Calculated properties

In2GaAl2Sb5 in I-4m2, (100) surface, 6.7 Å film
functional: HSE06
mean NN distance: 2.718 Å
film thickness measured between the outermost atomic centers: 5.190 Å
shortest nearest-neighbor distance: 2.660 Å

1T-S$_{2}$Ti, vanadium substitutional on Ti, 1 in 9
functional: r2SCAN+D3(BJ)
lattice parameter a: 3.387 Å
lattice constant c: 5.699 Å
average distance from the impurity site to the 6 nearest atoms: 2.380 Å
change in cell volume per atom: -0.935 %